DFT results

We ran RPBE on a (11-20) slab of Rh1 Ru1 [P-6m2, No. 187] (6.7 Å slab) and found that its calculated bandgap is 0.0 eV.

When a neutral missing O atom in O1 Zn1 (supercell of 36 atoms, under zinc-rich conditions) is calculated with PBE, the ΔE_f is 0.9 eV.